{"compound": "monoclinic HfO2", "space_group": "P21/c", "system": "Ba on Hf's site next to N on O's site, charge -1, on the O site with 3 Hf at 2.04 to 2.14 Å, atom: N with 1 O at 1.50 Å, 3 Hf at 2.06 to 2.50 Å and 1 Ba at 2.66 Å, part of the defect", "method": "PBEsol ΔSCF on r2SCAN geometries", "remark": "such values missed their lab check", "N 1s core-level shift with respect to N_O in the -1 charge state [eV]": 2.47}